First-principles data

r²SCAN predicts that H at the (11-21)[1-100] symmetric tilt grain boundary in hcp Ru (one solute atom per 0.84 nm²) (remark: not checked against measurements; the host has moments that may be an artifact) has an E_seg^FS (interstitial site in bulk Ru → most stable site on either fracture surface, negative = bound) of -0.99 eV. r²SCAN predicts that interfacial O in the Ru(0001)/N-TiN(111) coincidence interface (N-terminated TiN) (solute coverage 1 atom per 1.01 nm², 16:13 coincidence cell, 13.9° rotation, TiN strained 0.3% and 0.3%) (remark: not checked against measurements; an idealized interface, with no sites tried inside the TiN) has a free-surface segregation energy from an interstitial site in bulk Ru (negative if bound), solute on the TiN fracture surface of -2.01 eV.